Simulation summary

When ZrNb7Ni [Imm2, #44] is calculated with PET-OMat-S (machine-learned potential), the volume is 18.0 Å³ per atom.
We ran v2-sregTM on a (100) thin film of CaFeC (about 12 Å thick, orientation given in the ordered crystal's axes, with cadmium in place of the outermost calcium) and found that its work function is 4.35 eV.
We ran r2SCAN+SOC on a (11-20)-oriented NiAs-type TiSe surface [P6_3/mmc, #194] (6.7-Å-thick slab) and found that its work function is 4.02 eV.
When the (100) surface of MgLa2SiO6 [I4/m] (5.4 Å film) is calculated with r²SCAN, the ionization energy is 5.81 eV.
We ran PET-MAD-S 1.6 (machine-learned potential) on a neutral Te interstitial in RhTe6Cl3 [R-3c] (40-atom cell, from the pure elements) (remark: doubtful: it includes the strain energy of another functional's geometry) and found that its formation energy is 1.30 eV.
We ran GGA-PBEsol on Cu2Ag2Al3 [P1, #1] and found that its density of states within about 0.4 eV of the Fermi level is 0.292 states/eV per atom, its highest zone-centre vibration of the computed cell is 320.1 cm⁻¹ and its energy of mixing from Ag4Al3 and Cu4Al3 in the R3 structure is 25.70 meV/atom.
When a neutral Y-site vacancy (16-fold site) in Y3Fe2Co6Ni [C2/m, #12] (calculated in a cell of 36 atoms) is calculated with r2SCAN+rVV10, the density of states within about 0.4 eV of the Fermi level is 0.806 states/eV per atom, the spin polarisation near the Fermi level is -54.85 %, the net spin moment of the cell is 41.09 μB and the largest spin moment on one atom is 2.889 μB.
When Sr4SbTe2Cl [I4/mmm, #139] is calculated with HSE06, the formation energy is -1.83 eV per atom.
When Ga on the Si site in La3CuAl3Si2 [P31m, #157] (1/6 substitution) is calculated with r²SCAN, the density of states within about 0.4 eV of the Fermi level is 0.453 states/eV per atom.
When a (110)-oriented Hf5NbFe4 surface [P4/mmm, #123] (8.8-Å-thick slab) is calculated with r²SCAN, the density of states within about 0.2 eV of the Fermi level is 0.867 states/eV per atom.
When a neutral Se-site vacancy (site 4 of 7) in NbW3Se7Te [P3m1, #156] (48-atom cell, μ_i = μ_i(pure element)) is calculated with optB86b-vdW (remark: doubtful: it includes the strain energy of another functional's geometry), the formation energy is 2.52 eV.
When Cu on the Zn site in ordered Cd0.5Zn0.5Se0.5Te0.5 [Pmn2_1, #31] (1/8 substitution) is calculated with r2SCAN+D3(BJ)-ATM, the substitution energy is 1.53 eV.
When a neutral Pt antisite on the Ga site (10-fold site) in BaPt2CuGa4 [R-3m, #166] (32-atom cell, μ_i = μ_i(pure element)) is calculated with r²SCAN, the formation energy is 0.02 eV.
We ran r2SCAN+SOC on a neutral F vacancy (next to 1 Ag, 1 Bi and 1 Sr) in SrAg2BiF8 [P-1] (36-atom cell) (remark: doubtful: the average over energy may be far from the value at the Fermi level itself, and can even change the other way) and found that its density of states within about 0.4 eV of the Fermi level is 0.522 states/eV per atom.
When Bi substituting for Mg in MgF2 [Pbcn] (1 in 8) is calculated with HSE06, the substitution energy is 7.48 eV.
We ran HSEsol on ordered Hf0.75Ti0.25Se2 [R-3m, #166] and found that its calculated smallest direct gap is 0.637 eV.
When Pd substituting for Rh in MnRh2S4 [I41/amd] (1 in 8) is calculated with HSE06 (remark: doubtful), the net spin moment of the cell is 0.000 μB and the largest spin moment on one atom is 4.380 μB.
When Fr2PdH6 [Fm-3m] is calculated with r2SCAN+rVV10+SOC, the hole mass (harmonic mean over directions) is 1.424 m_e.
We ran GGA-PBEsol on a (100)-oriented Ca2Rh2Sb surface [C2/c, #15] (14.4-Å-thick slab) and found that its surface energy is 1.22 J/m².
When a neutral K antisite on the Na site in ordered K0.5Na0.5MgP [P4mm, #99] (calculated in a cell of 24 atoms) is calculated with HLE17, the calculated widest gap near the Fermi level is 2.215 eV and the calculated gap between filled and empty levels is 2.215 eV.
When the (11-20) surface of K3Na3Bi2 [P3m1] (8.4 Å film) is calculated with r²SCAN, the electron affinity is 2.50 eV.
When the (10-10) surface of NbMoCo4 [P-3m1] (12.1 Å film) is calculated with HSEsol (remark: doubtful), the magnetic moment is 1.30 μB per atom.
We ran HSE06 on a neutral O-site vacancy in CaGd2O4 [Fd-3m, #227] (calculated in a cell of 28 atoms) and found that its calculated widest gap near the Fermi level is 3.295 eV, its calculated gap between filled and empty levels is 1.250 eV, its net spin moment of the cell is 56 μB and its largest spin moment on one atom is 6.931 μB.
When a neutral Sn-site vacancy (site 1 of 2) in Pb2Sn3HgTe6 [P-1, #2] (36-atom cell, μ_i = μ_i(pure element)) is calculated with PET-OMat-S (machine-learned potential), the formation energy is 0.61 eV.
We ran PET-OMat-S (machine-learned potential) on Nb on the Ta site in Ta2Ru5As [Pbam, #55] (1/8 substitution) and found that its substitution energy is 0.30 eV.
We ran GGA-PBEsol on ScAgTe2 [P-3m1, #164] and found that its calculated smallest direct gap is 0.833 eV.
When P substituting for C in HfNb2CN2 [I4mm] (1 in 5) is calculated with r²SCAN, the density of states within about 0.4 eV of the Fermi level is 0.270 states/eV per atom.
We ran GGA-PBEsol on a neutral Ni-site vacancy (site 4 of 4) in Sc3Ni7P4 [C2/m, #12] (28-atom cell, μ_i = μ_i(pure element)) and found that its formation energy is 1.49 eV.
When the (10-10) surface of Sr2Ni3 [P-3m1] (3.5 Å film) is calculated with PBEsol+SOC, the work function is 3.28 eV.
When a (110)-oriented RhCo2Ni surface [P4mm, #99] (7.2-Å-thick slab) is calculated with r²SCAN, the work function is 4.58 eV.
When Co3PtAl4 [Im-3m] is calculated with PET-OMat-S (machine-learned potential), the bulk modulus is 167 GPa.
As measured, undoped AlN (2H, P63mc) has a band gap of 6.2 eV (300 K). When Pd on the Al site in AlN [Fm-3m, #225] (1/27 substitution) is calculated with HSE06, the calculated widest gap near the Fermi level is 2.504 eV, the net spin moment of the cell is 1 μB and the largest spin moment on one atom is 0.551 μB.